First-principles data

formula; system; theory; remark; result
adsorbate-free monoclinic HfO2(-111); one impact of a neutral 50 eV Ar atom, incident along the normal, on a line that passes 0.80 Å from O 1.2 Å below the top and 1.59 Å from Hf 1.2 Å below the top, slab at 0 K; r2SCAN; "not checked against measurements; one trajectory, not a mean"; lasting energy change (of the relaxed slab holding the Ar and whatever left it, at rest, over the untouched slab and the free projectile) 5.31 eV
F-Si(100)(2×1) with one Si-F bond on each dimer atom; one impact of a neutral 25 eV Ar atom, incident along the normal, aimed at a point 0.1 Å from the highest Si atom, on a line that passes 0.59 Å from F 1.5 Å above the top and 0.10 Å from Si at the top, slab at 0 K; PBEsol on r2SCAN geometries; "not checked against measurements; one trajectory, not a mean"; energy of the relaxed post-impact slab and all outgoing species at rest, relative to the initial slab plus the isolated projectile 2.80 eV